Computed values

Crystal; Symmetry; System; Method; Result
Ba2HfS4; I4/mmm; -; DFT (PBEsol); lowest optical-branch frequency at the BZ center (negative for an imaginary mode) 36.67 cm^-1
GaAl3BAs5; R3m; biaxially strained by -1.5% in the (0001) plane; DFT (PBEsol); lowest optical-branch frequency at the BZ center (negative for an imaginary mode) 46.74 cm^-1
Sn3S2Se4; P-3m1; -; r2SCAN+D3(BJ); lowest optical-branch frequency at the BZ center (negative for an imaginary mode) 19.13 cm^-1
Y2AlN3; Immm; biaxially strained by +2.4% in the (010) plane; r2SCAN meta-GGA; "lowest optical-branch frequency at the BZ center (negative for an imaginary mode) -280.7 cm^-1; one-third of the trace of the high-frequency dielectric tensor 7.674; static refractive index n(0) averaged over directions 2.770"
LaNiAs; I41md; -; SevenNet-0 (machine-learned potential); lowest optical-branch frequency at the BZ center (negative for an imaginary mode) 61.55 cm^-1
Ca2Cu4SeS3; Cm; -; DFT (PBEsol); lowest optical-branch frequency at the BZ center (negative for an imaginary mode) 63.29 cm^-1
Cd2BiSbO6; R-3; keeping the Zn2BiSbO6 lattice; r2SCAN meta-GGA; "lowest optical-branch frequency at the BZ center (negative for an imaginary mode) 77.80 cm^-1; one-third of the trace of the high-frequency dielectric tensor 4.738; static refractive index n(0) averaged over directions 2.177; birefringence n_∥ − n_⊥ relative to the optic axis 0.092"
Sr2CuZn; R3m; uniaxial [11-20] strain of +3.6%, laterally clamped; DFT (PBEsol); lowest optical-branch frequency at the BZ center (negative for an imaginary mode) 65.45 cm^-1
CuPd2In3; P-3m1; -; DFT (PBEsol); lowest optical-branch frequency at the BZ center (negative for an imaginary mode) 56.34 cm^-1
In5NP4; R3m; uniaxial [0001] strain of +3%; SevenNet-0 (machine-learned potential); lowest optical-branch frequency at the BZ center (negative for an imaginary mode) 33.41 cm^-1
Ba3Lu4O9; R3; uniaxial [1-100] strain of +0.75%; r2SCAN meta-GGA; "lowest optical-branch frequency at the BZ center (negative for an imaginary mode) 34.21 cm^-1; one-third of the trace of the high-frequency dielectric tensor 4.007; static refractive index n(0) averaged over directions 2.002"
Pb3SO4I2; Amm2; -; r2SCAN meta-GGA; "lowest optical-branch frequency at the BZ center (negative for an imaginary mode) -157.2 cm^-1; one-third of the trace of the high-frequency dielectric tensor 6.285; static refractive index n(0) averaged over directions 2.507"
Y2Ru2Ga; Immm; -; r2SCAN meta-GGA; lowest optical-branch frequency at the BZ center (negative for an imaginary mode) 95.33 cm^-1
Cs2LiAgThO4; Cm; keeping the Rb2LiAgThO4 lattice; MACE-MPA-0 (machine-learned potential); lowest optical-branch frequency at the BZ center (negative for an imaginary mode) 49.83 cm^-1
InGa5P3As3; P3m1; -; r2SCAN meta-GGA; lowest optical-branch frequency at the BZ center (negative for an imaginary mode) 38.52 cm^-1
Sn2Ge3S2Te3; Cm; uniaxial [100] strain of -0.5%; r2SCAN meta-GGA; lowest optical-branch frequency at the BZ center (negative for an imaginary mode) 33.22 cm^-1
NiAs-type PtSn; -; -; DFT (PBEsol); lowest optical-branch frequency at the BZ center (negative for an imaginary mode) 76.62 cm^-1
tin(IV) selenide (SnSe2); I-42d; uniaxial [110] strain of -4.5%; GAM; lowest optical-branch frequency at the BZ center (negative for an imaginary mode) 37.30 cm^-1
Na2SrGeCl6; R3; -; MACE-MPA-0 (machine-learned potential); lowest optical-branch frequency at the BZ center (negative for an imaginary mode) 70.33 cm^-1
Sr2CdPbS4; P2/m; -; PET-OMAD-S (machine-learned potential); lowest optical-branch frequency at the BZ center (negative for an imaginary mode) 48.08 cm^-1
ordered Si0.5Ge0.5; P63mc; biaxially strained by +1% in the (10-10) plane; r2SCAN meta-GGA; lowest optical-branch frequency at the BZ center (negative for an imaginary mode) 68.03 cm^-1
YGaH6; R-3m; +2% biaxial strain in the (0001) plane; DFT (PBEsol); lowest optical-branch frequency at the BZ center (negative for an imaginary mode) 113.3 cm^-1
2H-tungsten telluride; -; biaxially strained by +0.8% in the (0001) plane; DFT-LDA; lowest optical-branch frequency at the BZ center (negative for an imaginary mode) 27.51 cm^-1
Li2SiS3; Cmc21; under 6 GPa pressure; r2SCAN+D3(BJ); "lowest optical-branch frequency at the BZ center (negative for an imaginary mode) 84.25 cm^-1; one-third of the trace of the high-frequency dielectric tensor 4.373; static refractive index n(0) averaged over directions 2.091"
PdAl4Si; P4/mmm; -; r2SCAN meta-GGA; lowest optical-branch frequency at the BZ center (negative for an imaginary mode) 143.6 cm^-1
barium nickelate (BaNiO3); P63mc; uniaxial [11-20] strain of +3%; DFT (PBEsol); lowest optical-branch frequency at the BZ center (negative for an imaginary mode) 46.12 cm^-1
PdCoO2 delafossite; -; uniaxial [0001] strain of +1.5%, laterally clamped; PET-OMat-S (machine-learned potential); lowest optical-branch frequency at the BZ center (negative for an imaginary mode) 155.0 cm^-1
Ge9C; R3m; uniaxial [0001] strain of +1.6%; PET-OMAD-S (machine-learned potential); lowest optical-branch frequency at the BZ center (negative for an imaginary mode) 43.31 cm^-1
SrCaPtAu; F-43m; -; PET-MAD-S 1.6 (machine-learned potential); lowest optical-branch frequency at the BZ center (negative for an imaginary mode) 53.43 cm^-1
NiCu2; I4/mmm; -; HSE06 hybrid DFT; lowest optical-branch frequency at the BZ center (negative for an imaginary mode) 150.1 cm^-1
TaRuCu; I4mm; -; PET-MAD-S 1.6 (machine-learned potential); lowest optical-branch frequency at the BZ center (negative for an imaginary mode) 159.9 cm^-1
CuSnBi; F-43m; under 3 GPa pressure; r2SCAN meta-GGA; lowest optical-branch frequency at the BZ center (negative for an imaginary mode) 85.69 cm^-1